With r2SCAN-L, we obtain for CrBO4 (I-4) an electron effective mass of 4.82 mₑ.
With HSEsol, we obtain for Ce2Ru2Al2C (C2/m) a net magnetization of 0.3 μB per atom.
With LDA, we obtain for hcp Fe (sheared by +3.6% between the [11-20] and [1-100] axes) a mean density of states in a window of roughly ±0.2 eV centred on EF of 1.125 states/eV per atom, an average vF of 3.833 10⁵ m/s, a total energy per atom referenced to zero strain of 8.623 meV per atom and a τ_shear of 8.105 GPa.
Calculations on Cu10AlPt (P-62m) with LDA yield a formation energy of -0.1 eV/atom.
With PBEsol, we obtain for Co3FeY2 (R-3m) a V/N of 15 Å^3/atom.
With r²SCAN, we obtain for Co2NiAl3 (P4/mmm) a V/N of 11 Å^3/atom.
With r2SCAN-L, we obtain for HfCrIr6 (P4/mmm) (on the lattice of HfCrPt6) a net magnetization of 0.1 μB per atom.
With PBEsol, we obtain for NiFe2 (P-3m1) (-3% equibiaxial strain in (11-20)) a cell parameter a of 3.890 Å, a c-axis lattice parameter of 2.344 Å, a theoretical density of 9.003 g/cm3, a mean nearest-neighbour distance of 2.326 Å, a minimum first-shell distance around Fe of 2.317 Å and a longest Fe–X distance (X = first-shell neighbor) of 2.450 Å.
Calculations on ordered In0.5Al0.5As (P3m1) (-3% (11-20) biaxial strain, out-of-plane dimension fixed) with r²SCAN (remark: without LO-TO splitting) yield a highest optical phonon frequency at Γ of 378 cm-1.
With r2SCAN+rVV10, we obtain for ReTaTe4 (Amm2) a V/N of 27 Å^3/atom.
Calculations on Ga2ZnCu (Cmcm) with PET-MAD-S 1.6 (machine-learned potential) yield a V/N of 15 Å^3/atom.
Calculations on Mn2ScCaGe2 (P-3m1) (↑↑ spin arrangement) with r²SCAN yield a V/N of 20 Å^3/atom.
Calculations on C6Al2Cl10N2S4 (P-1) with LDA (remark: doubtful) yield an electron effective mass of 2.25 mₑ.
Calculations on Ru2Ir9Co (P4/mmm) (+1% biaxial strain in the (100) plane) with PBEsol (remark: doubtful) yield a maximum spin magnetic moment on a single atom of 0.716 μB.
With PBEsol, we obtain for AlGa5P3As3 (P3m1) a formation energy of -0.4 eV/atom.
With PBEsol, we obtain for Al4NAs3 (Pmm2) a V/N of 19 Å^3/atom.
With PBEsol, we obtain for VBaO3 (P21/m) (at the lattice parameters of SrVO3) a mean nearest-neighbour distance of 1.900 Å and a Ba-site bond length averaged over the 7 nearest neighbours of 2.607 Å.
Calculations on VTi2Si2C5 (P3m1) (on the lattice of NbTi2Si2C5) with PBEsol yield a compression modulus of 158 GPa.
With PBEsol, we obtain for Cd2Mg2CsAs3 (Pmmm) (remark: doubtful) a static k value of 19.
Calculations on Sc3InSTe5 (Cm) with BEEF-vdW yield a mh* (harmonic average over directions) of 0.539 mₑ.
With LDA, we obtain for W2VSi6 (Immm) (at a pressure of 8 GPa) a mean density of states in a window of roughly ±0.2 eV centred on EF of 0.295 states/eV per atom.
With SevenNet-l3i5 (machine-learned potential), we obtain for BiAg2AsSe4 (Imma) (at a pressure of 2 GPa) a V/N of 23 Å^3/atom.
With B1WC, we obtain for C2H2N2O (Pnma) a theoretical min. direct gap of 5.373 eV.
With r²SCAN, we obtain for Bi3Sn2Au6Sb (Amm2) (under uniaxial strain of +1.6% in the [001] direction) a cell parameter a of 5.773 Å, a b lattice parameter of 5.770 Å, a c-axis lattice parameter of 17.77 Å, a theoretical density of 12.16 g/cm3, a mean nearest-neighbour distance of 2.864 Å and a minimum first-shell distance around Bi of 2.861 Å.
With PBEsol, we obtain for Ga2Y6N (Fm-3m) (remark: without LO-TO splitting) a highest optical phonon frequency at Γ of 439 cm-1.
With r²SCAN, we obtain for L12 Pd3V (-0.5% equibiaxial strain in (001)) (remark: doubtful: the run may have ended in a false, metastable or unconverged electronic or spin state) a mean density of states in a window of roughly ±0.2 eV centred on EF of 1.111 states/eV per atom, an average vF of 2.314 10⁵ m/s, an electron spin polarization in an energy window around EF of 78.92 %, a total energy per atom referenced to zero strain of -0.415 meV per atom and a mean in-plane stress (negative in compression) of -1.325 GPa.
With r²SCAN, we obtain for MoV2SrO8 (C2/m) (-0.75% equibiaxial strain in (010)) a V/N of 15 Å^3/atom.
Calculations on SnHgCu2SeS2Te (Cm) with PBEsol yield a compression modulus of 64 GPa.
With HSE06, we obtain for K6OSe2 (P-3m1) (+4.5% shear strain between [1-100] and [0001]) a lowest photon energy hν with α ≥ 10 μm⁻¹ of 3.860 eV, a 589 nm reflectivity of 10.17 %, a refractive index at 589 nm of 1.936, an optical extinction coefficient at a wavelength of 589 nm of 0.000, a refractive index at 193 nm of 1.986 and an optical extinction coefficient at a wavelength of 193 nm of 1.513.
Calculations on GaAgMgBa (R3m) (under uniaxial strain of +2.4% in the [0001] direction) with r²SCAN yield a mean density of states in a window of roughly ±0.2 eV centred on EF of 0.609 states/eV per atom, an average vF of 3.777 10⁵ m/s and a uniaxial stress σ (positive in tension) of 1.255 GPa.
With PBEsol, we obtain for CdO (Fm-3m) (+2% equibiaxial strain in (001)) a mean density of states in a window of roughly ±0.2 eV centred on EF of 0.172 states/eV per atom, an average vF of 2.388 10⁵ m/s, a total energy per atom referenced to zero strain of 5.916 meV per atom and a mean in-plane stress (negative in compression) of 3.594 GPa.
With vdW-DF2, we obtain for PtPdLiGa (P4mm) a V/N of 16 Å^3/atom.